Calculations on a complex of a monovacancy and the hydrogen interstitial in diamond cubic silicon (No. 227) (N↑ − N↓ equivalent to 0 μB at q = +1 and 1 μB at q = 0) with HISS (remark: the carrier changes its orbital on the way; from an extrapolated curve; such barriers missed their lab check, and real ones can be far lower) yield a classical barrier for electron capture at charge state +1 (configuration-coordinate diagram) of 1.37 eV. Calculations on the gold interstitial in alpha-alumina (No. 167) (total magnetic moment 0 μB for q = +1 and 1 μB for q = 0, metastable configuration at q = 0) with HISS (remark: one charge is never the lowest (negative U); it has rearranged away from the named sites; from an extrapolated curve; such barriers missed their lab check, and real ones can be far lower) yield a classical barrier for electron capture at charge state +1 (configuration-coordinate diagram) of 0.01 eV and a Marcus activation energy for electron capture by the defect in charge state +1 of 0.05 eV. With r²SCAN, we obtain for the gold interstitial in beta-silicon nitride (N↑ − N↓ equivalent to 0 μB at q = +1 and 1 μB at q = 0) (remark: such barriers missed their lab check, and real ones can be far lower) a classical barrier for electron capture at charge state +1 (configuration-coordinate diagram) of 0.64 eV, a Marcus activation energy for electron capture by the defect in charge state +1 of 0.66 eV, a height of the crossing point above the initial-state minimum in the configuration coordinate diagram, hole capture at q = 0 of 0.96 eV and a hole capture barrier from Marcus theory (initial charge state 0) of 0.69 eV. With DD-r²SCAN, we obtain for an arsenic atom occupying an oxygen lattice site in baddeleyite-type hafnium oxide (at the O site with 4 Hf neighbors (average distance 2.20 Å), spin moment 0 μB in the +3 charge state and 1 μB in the +2 charge state, with the +2 charge state in a metastable structure) (remark: it has rearranged away from the named sites; one charge is never the lowest (negative U); from an extrapolated curve; such barriers missed their lab check, and real ones can be far lower) a classical barrier for electron capture at charge state +3 (configuration-coordinate diagram) of 0.21 eV. With HISS, we obtain for a nickel atom occupying a silicon lattice site in zinc blende Si0.5Ge0.5 (No. 216) (ordered alloy, total magnetic moment 1 μB for q = +1 and 2 μB for q = 0) (remark: the same atoms are lower as another defect; the spin is unsure; a real capture probably passes through an excited state; such barriers missed their lab check, and real ones can be far lower) a height of the crossing point above the initial-state minimum in the configuration coordinate diagram, hole capture at q = 0 of 0.00 eV and a hole capture barrier from Marcus theory (initial charge state 0) of 0.00 eV. Calculations on the titanium interstitial in 4H-silicon carbide (N↑ − N↓ equivalent to 3 μB at q = +1 and 2 μB at q = 0) with DD-r²SCAN (remark: the spin is unsure; from an extrapolated curve; such barriers missed their lab check, and real ones can be far lower) yield a classical barrier for electron capture at charge state +1 (configuration-coordinate diagram) of 0.07 eV. With DD-r²SCAN, we obtain for Tc on Ga's site in InGaZnO4 (P2/m) (with its cations ordered, net spin 2 μB at charge +2 and 3 μB at charge +1) (remark: from an extrapolated curve; such barriers missed their lab check, and real ones can be far lower) a classical barrier for electron capture at charge state +2 (configuration-coordinate diagram) of 0.01 eV. With r²SCAN, we obtain for a rhenium atom occupying a zirconium lattice site in monoclinic zirconia (No. 14) (N↑ − N↓ equivalent to 0 μB at q = +3 and 1 μB at q = +2) (remark: from an extrapolated curve; such barriers missed their lab check, and real ones can be far lower) a classical barrier for electron capture at charge state +3 (configuration-coordinate diagram) of 1.74 eV. Calculations on substitutional mercury in alpha-germanium (N↑ − N↓ equivalent to 1 μB at q = -1 and 0 μB at q = -2) with r²SCAN (remark: the carrier changes its orbital on the way; depends on the cell's size; such barriers missed their lab check, and real ones can be far lower) yield a classical barrier for electron capture at charge state -1 (configuration-coordinate diagram) of 0.13 eV, a Marcus activation energy for electron capture by the defect in charge state -1 of 0.24 eV and a hole capture barrier from Marcus theory (initial charge state -2) of 0.47 eV. With r²SCAN, we obtain for Rh on Ga's site in wurtzite GaN (P63mc) (net spin 2 μB at charge 0 and 3 μB at charge -1) (remark: from an extrapolated curve; such barriers missed their lab check, and real ones can be far lower) a height of the crossing point above the initial-state minimum in the configuration coordinate diagram, hole capture at q = -1 of 0.56 eV. With HSE06, we obtain for a technetium atom occupying a gallium lattice site in monoclinic gallium oxide (Ga site with 6 O ligands, mean bond length 2.00 Å, net spin moment 2 μB when the charge is +2 and 3 μB when it is +1) (remark: the host also self-traps holes; such barriers missed their lab check, and real ones can be far lower) a height of the crossing point above the initial-state minimum in the configuration coordinate diagram, hole capture at q = +1 of 0.00 eV and a hole capture barrier from Marcus theory (initial charge state +1) of 0.00 eV. With DD-r²SCAN, we obtain for a phosphorus atom occupying an oxygen lattice site in rock salt magnesium oxide (N↑ − N↓ equivalent to 1 μB at q = +4 and 0 μB at q = +3) (remark: it has rearranged away from the named sites; one charge is never the lowest (negative U); an unsure charge correction; such barriers missed their lab check, and real ones can be far lower) a height of the crossing point above the initial-state minimum in the configuration coordinate diagram, hole capture at q = +3 of 0.24 eV and a hole capture barrier from Marcus theory (initial charge state +3) of 0.20 eV. Calculations on a phosphorus atom occupying an oxygen lattice site in bixbyite indium oxide (N↑ − N↓ equivalent to 1 μB at q = +2 and 0 μB at q = +1) with HISS (remark: it has rearranged away from the named sites; one charge is never the lowest (negative U); the host also self-traps holes; from an extrapolated curve; such barriers missed their lab check, and real ones can be far lower) yield a height of the crossing point above the initial-state minimum in the configuration coordinate diagram, hole capture at q = +1 of 0.44 eV. With HSE06, we obtain for Li on Zn's site in wurtzite ZnO (P63mc) (net spin 1 μB at charge 0 and 0 μB at charge -1) (remark: this level is far from its measurements; from an extrapolated curve; such barriers missed their lab check, and real ones can be far lower) a height of the crossing point above the initial-state minimum in the configuration coordinate diagram, hole capture at q = -1 of 0.06 eV. With HISS, we obtain for the hafnium vacancy in hafnon (hafnium silicate) (N↑ − N↓ equivalent to 1 μB at q = -3 and 0 μB at q = -4) (remark: one charge is never the lowest (negative U); the carrier changes its orbital on the way; from an extrapolated curve; such barriers missed their lab check, and real ones can be far lower) a height of the crossing point above the initial-state minimum in the configuration coordinate diagram, hole capture at q = -4 of 0.18 eV. Calculations on a complex of a beryllium atom occupying an aluminum lattice site and the aluminum vacancy in wurtzite aluminum nitride (No. 186) (N↑ − N↓ equivalent to 0 μB at q = -2 and 1 μB at q = -3) with HISS (remark: the spin is unsure; may be a broken-symmetry spin state; the pair isn't bound at some charges; from an extrapolated curve; such barriers missed their lab check, and real ones can be far lower) yield a height of the crossing point above the initial-state minimum in the configuration coordinate diagram, hole capture at q = -3 of 1.94 eV.